Relaxed structures from a DFT study of an adatom of Si on free-standing monolayer InSe

They can include metastable forms and reference structures, such as a clean host or a free molecule. Learned potentials proposed many of the starting structures, and made any amorphous part.

A slab (In72Se72Si, charge +1, net moment 1 μB), relaxed in r2SCAN+rVV10:
145
Lattice="24.0428 0 0 -12.0214 20.8217 0 0 0 21" pbc="T T F"
Se 4.051 2.338 7.044
Se 0.017 2.358 7.048
Se 9.962 19.631 7.025
Se -9.969 19.655 7.05
Se 8.044 2.316 7.1
Se 12.038 2.314 7.118
Se 16.036 2.314 7.126
Se 20.033 2.316 7.116
Se -2.005 5.785 7.145
Se 2.014 5.812 7.096
Se 6.028 5.807 7.099
Se 10.035 5.793 7.116
Se 14.037 5.789 7.131
Se 18.037 5.787 7.139
Se -4.007 9.251 7.148
Se -0.003 9.257 7.13
Se 4.009 9.265 7.118
Se 8.023 9.267 7.118
Se 12.032 9.26 7.131
Se 16.035 9.257 7.146
Se -6.012 12.724 7.148
Se -2.009 12.72 7.139
Se 1.996 12.721 7.127
Se 6.006 12.722 7.119
Se 10.022 12.729 7.126
Se 14.032 12.725 7.14
Se -8.012 16.191 7.146
Se -4.006 16.189 7.131
Se -0.006 16.188 7.127
Se 3.993 16.186 7.117
Se 7.996 16.179 7.101
Se 12.024 16.19 7.115
Se -5.979 19.658 7.096
Se -1.991 19.66 7.118
Se 2.001 19.66 7.119
Se 5.989 19.655 7.102
In 12.003 20.809 8.161
In 4.047 0.032 8.314
In 2.051 3.485 8.314
In 8.038 0.009 8.384
In 12.027 0.003 8.398
In -1.991 3.456 8.359
In 6.049 3.492 8.357
In 10.04 3.48 8.388
In 14.031 3.475 8.402
In 18.026 3.475 8.405
In 0.012 6.949 8.396
In 12.032 6.946 8.404
In 16.03 6.944 8.418
In 20.029 6.944 8.424
In 4.027 6.955 8.384
In 8.034 6.953 8.388
In -6.009 10.411 8.427
In -2.002 10.412 8.418
In 2.006 10.412 8.403
In 6.017 10.413 8.397
In 10.025 10.412 8.402
In 14.029 10.409 8.418
In -4.005 13.88 8.418
In -0.003 13.879 8.409
In 4.001 13.875 8.399
In 8.007 13.872 8.394
In 12.023 13.872 8.404
In 16.03 13.871 8.424
In 1.997 17.348 8.399
In 5.995 17.341 8.383
In 9.997 17.336 8.355
In -10.023 17.366 8.36
In -5.996 17.356 8.397
In -2 17.351 8.403
In 3.997 20.819 8.395
In 7.992 20.81 8.356
In 11.889 20.745 10.924
In 4.111 0.09 11.096
In 2.132 3.512 11.097
In 6.066 3.502 11.145
In 9.977 17.325 11.142
In 7.972 20.799 11.143
In 8.039 0.011 11.171
In 12.024 0.003 11.184
In 10.042 3.481 11.174
In 14.025 3.474 11.188
In 18.009 3.473 11.192
In 21.93 3.479 11.158
In 0.01 6.936 11.179
In 12.031 6.946 11.19
In 16.029 6.943 11.204
In 20.029 6.94 11.21
In 4.029 6.954 11.172
In 8.036 6.954 11.174
In -6.009 10.411 11.213
In -2.001 10.409 11.203
In 2.002 10.407 11.189
In 6.014 10.41 11.183
In 10.022 10.408 11.188
In 14.028 10.409 11.204
In -4.007 13.883 11.204
In -0.005 13.878 11.194
In 3.998 13.872 11.184
In 8.002 13.869 11.179
In 12.012 13.858 11.191
In 16.027 13.874 11.211
In 13.978 17.249 11.16
In 1.992 17.347 11.185
In 5.988 17.338 11.169
In -6.01 17.362 11.18
In -2.007 17.352 11.189
In 3.992 20.817 11.18
Se 0.09 2.229 12.31
Se -10.044 19.784 12.309
Se 4.057 2.342 12.445
Se 8.031 2.323 12.443
Se 2.02 5.764 12.44
Se 6.028 5.792 12.444
Se 8 16.192 12.448
Se -6.017 19.689 12.441
Se 6.003 19.652 12.449
Se 10.019 19.664 12.398
Se 12.027 2.314 12.463
Se 16.025 2.304 12.467
Se 20.018 2.275 12.466
Se -1.985 5.748 12.464
Se 10.025 5.787 12.458
Se 14.028 5.782 12.473
Se 18.034 5.774 12.483
Se -4 9.247 12.487
Se 0.004 9.235 12.47
Se 4.01 9.251 12.462
Se 8.018 9.257 12.462
Se 12.022 9.257 12.473
Se 16.03 9.254 12.485
Se -6.012 12.732 12.488
Se -2.006 12.722 12.478
Se 1.998 12.717 12.467
Se 6.005 12.721 12.462
Se 10.008 12.725 12.466
Se 14.018 12.73 12.483
Se -8.035 16.227 12.465
Se -4.022 16.206 12.469
Se -0.009 16.193 12.468
Se 3.997 16.188 12.458
Se 11.978 16.196 12.466
Se -2.004 19.668 12.462
Se 1.999 19.66 12.463
Si 1.026 0.588 13.975

A slab (In72Se72Si, charge +2), relaxed in HSE06:
145
Lattice="24.2335 0 0 -12.1167 20.9868 0 0 0 21" pbc="T T F"
Se 12.117 16.3 7.219
Se -10.077 19.832 7.218
Se 10.078 19.833 7.222
Se 0.001 2.402 7.26
Se 4.051 2.353 7.347
Se 20.184 2.353 7.348
Se -2.024 5.85 7.344
Se 2.025 5.851 7.344
Se -6.042 12.811 7.344
Se 6.044 12.811 7.344
Se 10.086 12.805 7.348
Se 14.149 12.805 7.348
Se -8.016 16.288 7.26
Se -4.017 16.317 7.343
Se 4.02 16.318 7.344
Se 8.019 16.289 7.261
Se -6.034 19.821 7.347
Se 6.035 19.821 7.348
Se 8.087 2.337 7.366
Se 12.118 2.334 7.373
Se 16.149 2.337 7.367
Se 6.064 5.832 7.365
Se 10.1 5.829 7.373
Se 14.135 5.829 7.373
Se 18.171 5.832 7.365
Se -4.038 9.328 7.357
Se 0.001 9.334 7.352
Se 4.04 9.328 7.357
Se 8.079 9.322 7.365
Se 12.118 9.319 7.367
Se 16.156 9.322 7.365
Se -2.013 12.822 7.352
Se 2.015 12.822 7.352
Se 0.001 16.323 7.357
Se -2.014 19.824 7.365
Se 2.016 19.824 7.365
In 0.002 0.041 8.379
In -10.061 17.469 8.378
In 10.063 17.469 8.381
In 4.039 0 8.501
In 20.195 0 8.505
In 12.117 13.992 8.503
In 8.103 0.014 8.619
In 12.118 0.006 8.626
In 16.132 0.014 8.62
In -2.019 3.527 8.575
In 2.021 3.527 8.574
In 6.083 3.513 8.619
In 10.106 3.503 8.631
In 14.129 3.503 8.631
In 18.152 3.513 8.62
In -4.044 7.005 8.615
In 0.001 7.011 8.604
In 4.046 7.005 8.615
In 8.084 6.993 8.627
In 12.118 6.986 8.631
In 16.152 6.993 8.627
In -6.053 10.484 8.615
In -2.017 10.494 8.612
In 2.019 10.495 8.612
In 6.054 10.484 8.615
In 10.097 10.465 8.62
In 14.138 10.466 8.62
In -8.052 13.976 8.574
In -4.025 13.984 8.603
In 0.001 13.99 8.612
In 4.027 13.984 8.604
In 8.054 13.977 8.575
In -6.032 17.475 8.574
In -2.008 17.49 8.614
In 2.01 17.49 8.615
In 6.034 17.475 8.575
In 0 0.136 11.164
In -9.98 17.42 11.163
In 9.982 17.423 11.166
In 4.203 0.095 11.318
In 20.034 0.093 11.321
In 12.117 13.804 11.32
In 8.114 0.014 11.423
In 12.118 0.006 11.429
In 16.122 0.014 11.424
In -2.026 3.524 11.376
In 2.027 3.525 11.376
In 6.089 3.521 11.423
In 10.107 3.503 11.434
In 14.129 3.503 11.434
In 18.147 3.521 11.424
In -4.041 7.003 11.415
In 0.001 7.006 11.405
In 4.043 7.004 11.415
In 8.083 6.993 11.429
In 12.118 6.986 11.434
In 16.152 6.993 11.429
In -6.052 10.487 11.415
In -2.017 10.495 11.413
In 2.018 10.495 11.413
In 6.054 10.487 11.415
In 10.093 10.456 11.423
In 14.142 10.457 11.423
In -8.057 13.972 11.376
In -4.03 13.987 11.404
In 0.001 13.99 11.413
In 4.031 13.986 11.405
In 8.059 13.972 11.377
In -6.031 17.482 11.376
In -2.01 17.488 11.415
In 2.012 17.488 11.415
In 6.033 17.482 11.377
Se 12.118 16.466 12.525
Se -10.22 19.749 12.523
Se 10.22 19.751 12.524
Se 0.001 2.305 12.613
Se -8.101 16.337 12.612
Se 8.102 16.337 12.613
Se 4.027 2.326 12.656
Se 8.079 2.332 12.689
Se 12.118 2.33 12.692
Se 16.157 2.332 12.69
Se 20.209 2.326 12.657
Se -2.015 5.819 12.66
Se 2.017 5.82 12.66
Se 6.054 5.833 12.685
Se 10.097 5.831 12.692
Se 14.139 5.831 12.692
Se 18.181 5.833 12.685
Se -4.036 9.329 12.675
Se 0.001 9.325 12.67
Se 4.038 9.329 12.675
Se 8.073 9.331 12.685
Se 12.118 9.328 12.69
Se 16.162 9.331 12.685
Se -6.065 12.834 12.66
Se -2.021 12.827 12.669
Se 2.023 12.827 12.67
Se 6.066 12.834 12.66
Se 10.097 12.839 12.656
Se 14.138 12.84 12.656
Se -4.049 16.326 12.66
Se 0.001 16.321 12.674
Se 4.05 16.325 12.66
Se -6.069 19.813 12.655
Se -2.019 19.815 12.685
Se 2.02 19.815 12.685
Se 6.07 19.813 12.657
Si 12.121 18.656 13.782

A slab (In72Se72Si), relaxed in HSE06:
145
Lattice="24.2335 0 0 -12.1167 20.9868 0 0 0 21" pbc="T T F"
Se 4.062 2.345 7.258
Se 8.101 2.339 7.265
Se 12.139 2.335 7.291
Se 16.176 2.336 7.324
Se 0.012 2.36 7.29
Se -2.024 5.815 7.323
Se 6.076 5.846 7.265
Se 10.118 5.842 7.282
Se 14.151 5.833 7.312
Se 18.183 5.803 7.346
Se 2.025 5.855 7.272
Se -4.048 9.316 7.317
Se -0.009 9.324 7.301
Se 4.04 9.343 7.273
Se 8.092 9.346 7.291
Se 12.127 9.339 7.312
Se 16.153 9.326 7.328
Se -6.073 12.823 7.317
Se -2.03 12.819 7.303
Se 2.015 12.827 7.303
Se 6.054 12.839 7.296
Se 10.112 12.841 7.325
Se 14.117 12.846 7.346
Se -8.093 16.326 7.323
Se -4.046 16.316 7.301
Se 0 16.318 7.303
Se 4.046 16.327 7.331
Se -10.066 19.816 7.29
Se -6.033 19.813 7.272
Se -2.005 19.813 7.272
Se 2.029 19.81 7.295
Se 20.207 2.272 7.438
Se 8.101 16.356 7.443
Se 12.071 16.364 7.439
Se 6.098 19.824 7.441
Se 10.133 19.842 7.415
In 4.074 0.015 8.517
In 8.097 0.006 8.52
In 12.121 -0.002 8.535
In 2.049 3.52 8.518
In 6.08 3.51 8.515
In 10.112 3.506 8.53
In 4.054 7.009 8.521
In 8.092 7.005 8.53
In 2.018 10.488 8.544
In 6.059 10.498 8.535
In -2.024 17.49 8.544
In 16.131 0.011 8.579
In 0.095 0.054 8.589
In -1.988 3.498 8.603
In 14.147 3.501 8.564
In 18.176 3.484 8.626
In -4.035 6.99 8.584
In 0.005 6.992 8.555
In 12.127 7.002 8.556
In 16.163 6.992 8.581
In -6.059 10.493 8.575
In -2.026 10.488 8.561
In 10.105 10.501 8.565
In 14.137 10.502 8.581
In -8.081 13.998 8.584
In -4.046 13.988 8.561
In -0.01 13.985 8.555
In 4.033 13.986 8.567
In 8.075 13.964 8.58
In 12.105 14 8.627
In -10.081 17.515 8.603
In -6.059 17.495 8.555
In 2.012 17.487 8.567
In 6.031 17.474 8.653
In 10.09 17.559 8.719
In 8.134 20.946 8.718
In 4.118 0.032 11.313
In 8.101 0.009 11.318
In 12.087 0 11.333
In 2.085 3.548 11.314
In 6.09 3.516 11.315
In 10.109 3.509 11.328
In 4.058 7.01 11.319
In 8.093 7.001 11.328
In 2.01 10.477 11.344
In 6.043 10.468 11.334
In -2.038 17.489 11.344
In 0.02 0.009 11.375
In 16.042 0.01 11.366
In -1.979 3.495 11.398
In 14.138 3.505 11.364
In 18.178 3.474 11.425
In -4.035 6.991 11.382
In 0.008 6.987 11.357
In 12.125 7 11.355
In 16.162 6.99 11.381
In -6.059 10.492 11.373
In -2.028 10.486 11.36
In 10.105 10.491 11.365
In 14.135 10.502 11.382
In 8.03 13.888 11.367
In -8.08 13.997 11.382
In -4.05 13.987 11.36
In -0.022 13.978 11.354
In 4.009 13.961 11.368
In 12.098 14.007 11.426
In 5.976 17.441 11.444
In -10.078 17.525 11.398
In -6.061 17.5 11.357
In 1.979 17.478 11.368
In 9.972 17.46 11.54
In 7.987 20.893 11.538
Se 8.095 2.34 12.575
Se 12.111 2.33 12.593
Se 16.13 2.327 12.649
Se 0.098 2.449 12.621
Se 4.084 2.357 12.576
Se -2.012 5.837 12.631
Se 6.074 5.841 12.575
Se 10.102 5.832 12.594
Se 14.133 5.832 12.623
Se 18.181 5.824 12.645
Se 2.058 5.865 12.593
Se -4.042 9.326 12.627
Se -0.006 9.32 12.605
Se 4.033 9.319 12.597
Se 8.074 9.323 12.593
Se 12.117 9.323 12.623
Se 16.155 9.327 12.629
Se -6.061 12.823 12.627
Se -2.035 12.816 12.614
Se 1.987 12.799 12.609
Se 6.007 12.764 12.629
Se 14.134 12.834 12.645
Se -8.067 16.325 12.631
Se -4.048 16.321 12.605
Se -0.039 16.308 12.609
Se -9.943 19.847 12.62
Se -6.007 19.837 12.593
Se -2.029 19.82 12.597
Se 1.941 19.807 12.628
Se 20.228 2.307 12.668
Se 10.081 12.806 12.65
Se 7.955 16.163 12.668
Se 3.952 16.273 12.658
Se 12.112 16.366 12.669
Se 5.857 19.795 12.668
Se 9.243 19.329 13.341
Si 11.238 20.476 13.742

A slab (In72Se72Si, net moment 2 μB), relaxed in HSE06:
145
Lattice="24.2335 0 0 -12.1167 20.9868 0 0 0 21" pbc="T T F"
Se 20.146 2.3 6.9
Se -2.014 5.904 6.911
Se 8.075 2.334 6.995
Se 12.112 2.333 6.986
Se 16.14 2.331 6.976
Se -0.03 2.402 6.964
Se 4.02 2.371 7.011
Se 6.054 5.849 7
Se 10.095 5.838 6.996
Se 14.133 5.836 6.987
Se 18.175 5.837 6.978
Se 0.002 9.337 7.011
Se 4.033 9.32 7.02
Se 8.076 9.337 7.009
Se 12.115 9.337 7.004
Se 16.152 9.34 6.999
Se -4.049 9.352 6.998
Se -6.071 12.844 7.015
Se -2.026 12.834 7.009
Se 2.016 12.824 7.011
Se 6.054 12.822 7.014
Se 10.099 12.834 7.017
Se 14.133 12.837 7.025
Se -8.095 16.342 7.045
Se -4.049 16.329 7.018
Se -0.007 16.321 7.005
Se 4.031 16.315 7.001
Se 8.074 16.319 7.008
Se 12.12 16.331 7.031
Se -6.047 19.818 6.989
Se -2.021 19.82 7
Se 2.01 19.815 6.989
Se 6.04 19.807 6.983
Se 10.074 19.811 6.977
Se 2.012 5.808 7.065
Se -10.105 19.848 7.062
In 4.076 0.041 8.228
In 12.118 0.005 8.246
In 16.146 0.004 8.235
In 20.167 0.017 8.222
In 24.171 0.086 8.171
In 6.065 3.519 8.248
In 10.1 3.503 8.244
In 14.134 3.501 8.238
In 18.182 3.49 8.211
In 22.11 3.568 8.204
In -4.026 6.999 8.225
In 12.119 6.998 8.248
In 16.16 6.996 8.238
In 8.083 0.007 8.253
In 1.974 3.473 8.319
In -0.027 7.001 8.263
In 4.037 6.992 8.283
In 8.078 7.002 8.256
In -6.064 10.502 8.259
In -2.023 10.497 8.259
In 2.015 10.495 8.271
In 6.052 10.489 8.268
In 10.097 10.495 8.263
In 14.136 10.493 8.262
In -8.082 13.996 8.283
In -4.042 13.993 8.269
In -0.003 13.991 8.263
In 4.032 13.99 8.264
In 8.071 13.989 8.266
In 12.113 13.992 8.279
In -10.113 17.512 8.285
In -6.057 17.503 8.273
In -2.02 17.493 8.261
In 2.014 17.49 8.253
In 6.045 17.488 8.252
In 10.085 17.495 8.258
In 12.128 0.006 11.046
In 16.153 0.008 11.035
In 20.175 0.022 11.027
In 24.105 0.038 10.959
In 4.169 0.08 11.015
In -1.888 3.451 11.046
In 6.091 3.52 11.045
In 10.118 3.502 11.042
In 14.15 3.499 11.037
In 18.211 3.489 11.012
In -4.017 6.973 11.027
In 12.125 6.995 11.047
In 16.165 6.99 11.036
In 8.105 0.006 11.056
In 1.994 3.426 11.14
In -0.024 6.974 11.064
In 4.034 6.978 11.08
In 8.083 7 11.056
In -6.053 10.486 11.058
In -2.021 10.485 11.059
In 2.014 10.486 11.069
In 6.049 10.484 11.068
In 10.095 10.486 11.062
In 14.139 10.484 11.062
In -4.036 13.986 11.068
In -0.001 13.987 11.063
In 4.031 13.988 11.063
In 8.066 13.983 11.064
In 12.105 13.969 11.08
In 16.164 13.972 11.083
In 14.12 17.358 11.092
In -6.051 17.496 11.072
In -2.014 17.49 11.06
In 2.018 17.491 11.053
In 6.047 17.492 11.05
In 10.075 17.481 11.056
Se -10.082 19.879 12.142
Se 4.114 2.344 12.343
Se 8.104 2.339 12.3
Se 12.132 2.336 12.298
Se 16.172 2.338 12.278
Se 20.219 2.339 12.273
Se -2.03 5.814 12.313
Se 2.004 5.804 12.317
Se 6.074 5.835 12.322
Se 10.106 5.831 12.301
Se 14.145 5.829 12.295
Se 18.185 5.818 12.272
Se -4.04 9.314 12.298
Se -0.004 9.316 12.313
Se 4.033 9.318 12.325
Se 8.078 9.326 12.317
Se 12.117 9.323 12.312
Se 16.159 9.317 12.306
Se -6.051 12.816 12.328
Se -2.018 12.82 12.317
Se 2.016 12.823 12.32
Se 6.049 12.819 12.319
Se 10.084 12.816 12.325
Se 14.134 12.817 12.327
Se -4.036 16.324 12.318
Se 0.002 16.323 12.312
Se 4.034 16.324 12.31
Se 8.063 16.319 12.312
Se -6.03 19.826 12.33
Se -2.002 19.824 12.309
Se 2.025 19.824 12.3
Se 6.054 19.827 12.289
Se 10.073 19.815 12.297
Se -8.061 16.311 12.351
Se 12.079 16.305 12.355
Se 0.271 2.02 12.658
Si 1.484 0.362 14.1

A slab (In72Se72Si, charge -1, net moment 1 μB), relaxed in r2SCAN+rVV10:
145
Lattice="24.0428 0 0 -12.0214 20.8217 0 0 0 21" pbc="T T F"
Se 7.993 2.31 7.106
Se 12.011 2.306 7.066
Se 16.016 2.297 7.055
Se 6.016 5.786 7.098
Se 10.025 5.787 7.079
Se 14.041 5.788 7.07
Se 18.057 5.789 7.093
Se -3.995 9.228 7.138
Se 3.994 9.237 7.107
Se 8.021 9.258 7.08
Se 12.037 9.263 7.07
Se 16.044 9.258 7.091
Se -6.014 12.723 7.114
Se -2.012 12.705 7.117
Se 1.988 12.695 7.117
Se 5.999 12.719 7.068
Se 10.029 12.736 7.072
Se 14.036 12.736 7.093
Se -8.031 16.219 7.14
Se -4.028 16.196 7.117
Se -0.022 16.181 7.101
Se 3.987 16.182 7.086
Se 7.995 16.191 7.058
Se 12.038 16.213 7.096
Se -2.037 19.665 7.117
Se 1.983 19.653 7.085
Se 6.003 19.659 7.094
Se 20.058 2.304 7.154
Se -1.979 5.733 7.202
Se 0.003 9.21 7.152
Se -10.049 19.711 7.202
Se -6.047 19.688 7.153
Se 10.021 19.688 7.155
Se 0.009 2.318 7.345
Se 3.909 2.365 7.393
Se 2 5.672 7.393
In 14.024 3.465 8.333
In 18.017 3.46 8.346
In 12.037 6.946 8.342
In 10.031 10.421 8.343
In 8.009 13.883 8.336
In 10.001 17.344 8.349
In 7.99 0.01 8.412
In 12.008 0 8.361
In 6.04 3.505 8.432
In 10.016 3.469 8.35
In -3.988 6.908 8.427
In 4.052 6.947 8.433
In 8.023 6.945 8.363
In 16.049 6.936 8.358
In -6 10.404 8.387
In -1.997 10.393 8.41
In 2.001 10.384 8.412
In 6.009 10.41 8.352
In 14.038 10.418 8.358
In -8.015 13.894 8.388
In -4.011 13.878 8.387
In -0.011 13.869 8.385
In 4.001 13.868 8.362
In 12.028 13.901 8.361
In -2.019 17.347 8.384
In 1.988 17.342 8.364
In 6 17.343 8.356
In -10.036 17.385 8.429
In -6.022 17.365 8.411
In 3.995 20.816 8.355
In 7.995 20.81 8.422
In -0.029 6.932 8.51
In -8.036 20.799 8.51
In 21.995 3.452 8.597
In 11.984 20.791 8.598
In 1.895 3.407 8.809
In 12.01 0.001 11.145
In 10.063 3.476 11.134
In 14.025 3.468 11.116
In 17.989 3.456 11.121
In 16.057 6.938 11.142
In 8.051 6.962 11.149
In 12.051 6.954 11.125
In 6.038 10.446 11.135
In 10.044 10.429 11.126
In 14.043 10.421 11.142
In 4.002 13.871 11.146
In 8.013 13.882 11.119
In 12.033 13.907 11.145
In 1.987 17.341 11.148
In 5.99 17.329 11.143
In 9.984 17.322 11.124
In 3.978 20.815 11.141
In 8.006 0.011 11.2
In 6.147 3.518 11.197
In -3.948 6.865 11.213
In 4.116 7.033 11.198
In -5.993 10.397 11.172
In -2 10.402 11.195
In 2.009 10.397 11.2
In -8.017 13.903 11.173
In -4.012 13.878 11.171
In -0.011 13.873 11.169
In -2.016 17.345 11.169
In -10.053 17.44 11.215
In -6.016 17.359 11.196
In 7.953 20.786 11.21
In -0.003 6.942 11.286
In -8.013 20.818 11.286
In 23.888 0.222 11.404
In 22.153 3.226 11.402
In 2.068 3.506 11.653
Se 12.045 2.314 12.416
Se 15.983 2.304 12.413
Se 10.06 5.795 12.405
Se 14.039 5.781 12.397
Se 18.023 5.759 12.433
Se -4.003 9.227 12.449
Se 16.03 9.25 12.426
Se 8.045 9.284 12.406
Se 12.037 9.262 12.407
Se -6.016 12.721 12.44
Se 2.002 12.732 12.438
Se 6.023 12.743 12.418
Se 10.023 12.737 12.4
Se 14.022 12.727 12.428
Se -0.009 16.189 12.437
Se 3.983 16.177 12.419
Se 7.983 16.16 12.415
Se 11.996 16.199 12.435
Se 5.927 19.617 12.44
Se -1.997 19.659 12.437
Se 1.977 19.653 12.418
Se 4.273 2.303 12.531
Se 8.122 2.323 12.473
Se 19.866 2.269 12.473
Se -1.978 5.714 12.521
Se 6.091 5.829 12.487
Se 2.127 6.017 12.531
Se -0.002 9.295 12.507
Se 4.069 9.341 12.473
Se -2.013 12.728 12.453
Se -8.035 16.212 12.451
Se -4.008 16.184 12.453
Se 9.895 19.542 12.476
Se -5.976 19.642 12.507
Se -10.065 19.723 12.522
Si -0.9 1.796 13.488
Se 1.027 2.903 13.945

A slab (In72Se72Si, charge -1, net moment 1 μB), relaxed in r2SCAN+rVV10:
145
Lattice="24.0428 0 0 -12.0214 20.8217 0 0 0 21" pbc="T T F"
Se 9.934 12.674 6.85
Se 14.1 12.673 6.889
Se 0.009 2.337 6.994
Se 11.996 2.292 7.031
Se 16.018 2.295 7.01
Se 20.051 2.308 7.001
Se -1.987 5.781 7.021
Se 10 5.758 7.017
Se 14.019 5.76 6.991
Se 18.049 5.763 6.985
Se -3.98 9.243 7.008
Se 8.005 9.232 7.019
Se 12.014 9.236 6.983
Se 16.064 9.211 6.969
Se 0.017 9.26 7.031
Se 4.014 9.257 7.032
Se -5.994 12.712 7.023
Se -1.996 12.729 7.041
Se 2.013 12.735 7.047
Se 6.012 12.741 7.038
Se 5.985 19.642 7.015
Se 1.977 19.654 7.042
Se 3.995 2.293 7.066
Se 7.985 2.285 7.077
Se 2.016 5.781 7.051
Se 6.007 5.765 7.051
Se 11.976 16.122 7.086
Se -8.076 16.178 7.101
Se -4.046 16.196 7.083
Se -0.016 16.197 7.06
Se 4.016 16.203 7.06
Se -6.053 19.646 7.092
Se 10.004 19.587 7.097
Se -2.04 19.653 7.066
Se 8.077 16.233 7.152
Se -10.038 19.61 7.195
In 10.019 10.449 8.245
In 14.049 10.405 8.214
In 11.998 13.679 8.224
In 23.986 0.034 8.298
In -1.994 3.461 8.295
In 1.992 3.461 8.324
In 5.986 3.461 8.342
In 10.002 3.459 8.314
In 14.014 3.457 8.282
In 18.037 3.454 8.267
In 0.005 6.945 8.305
In 4.016 6.95 8.317
In 8.017 6.937 8.307
In 12.017 6.933 8.263
In 16.036 6.913 8.257
In 20.038 6.928 8.278
In -1.996 10.409 8.302
In 2.018 10.418 8.312
In 6.025 10.421 8.297
In 18.04 10.39 8.27
In 16.005 13.832 8.306
In -4.016 13.864 8.322
In 0.004 13.878 8.324
In 4.022 13.887 8.327
In 8.068 13.859 8.29
In -2.03 17.339 8.342
In 2.001 17.345 8.327
In 6.026 17.355 8.348
In -0.025 20.808 8.32
In 3.999 20.807 8.298
In 7.993 20.809 8.278
In -6.081 17.323 8.363
In -8.035 20.818 8.392
In -4.047 20.792 8.357
In 10.114 17.307 8.523
In 13.935 17.257 8.495
In 18.023 3.474 11.049
In 12.014 6.937 11.045
In 16.037 6.91 11.039
In 14.062 10.366 10.997
In 10.083 10.531 11.037
In 12.223 13.991 10.994
In 19.982 0.029 11.052
In 23.943 0.095 11.064
In -1.998 3.474 11.086
In 1.999 3.486 11.115
In 6.007 3.499 11.129
In 10.002 3.465 11.098
In 14.008 3.462 11.065
In 20.041 6.925 11.062
In 0.009 6.956 11.087
In 4.029 6.97 11.1
In 8.044 6.985 11.089
In -1.989 10.411 11.087
In 2.031 10.426 11.097
In 6.051 10.445 11.08
In 18.054 10.363 11.056
In 16.068 13.775 11.107
In -4.002 13.864 11.106
In 0.02 13.88 11.108
In 4.051 13.898 11.11
In 8.116 13.924 11.08
In -6.135 17.315 11.145
In -2.041 17.335 11.126
In 2.002 17.345 11.112
In 6.042 17.373 11.129
In -4.046 20.79 11.144
In -0.026 20.809 11.104
In 3.99 20.815 11.083
In 4.045 0.076 11.179
In 13.614 16.491 11.184
In 10.205 17.401 11.386
Se -10.08 19.506 11.986
Se 16.019 2.321 12.335
Se 20.012 2.348 12.337
Se 14.02 5.78 12.322
Se 18.033 5.774 12.335
Se -3.983 9.226 12.346
Se 16.05 9.2 12.314
Se 8.083 9.317 12.327
Se 12.036 9.255 12.285
Se 14.075 12.588 12.344
Se 10.175 12.845 12.315
Se 8.003 2.308 12.387
Se 12.013 2.311 12.363
Se 0 2.362 12.413
Se 4.004 2.383 12.447
Se -1.996 5.793 12.35
Se 2.018 5.816 12.366
Se 6.04 5.828 12.377
Se 10.027 5.786 12.357
Se 0.021 9.266 12.365
Se 4.045 9.285 12.368
Se -5.957 12.641 12.375
Se -1.982 12.716 12.375
Se 2.036 12.734 12.377
Se 6.084 12.757 12.35
Se -8.066 16.065 12.413
Se -4.057 16.179 12.378
Se -0.011 16.192 12.384
Se 4.015 16.207 12.389
Se 8.038 16.212 12.403
Se -6.04 19.635 12.446
Se -2.018 19.653 12.399
Se 1.987 19.668 12.373
Se 5.986 19.697 12.384
Se 9.94 19.846 12.423
Se 12.089 17.015 13.339
Si 12.866 19.081 14.15
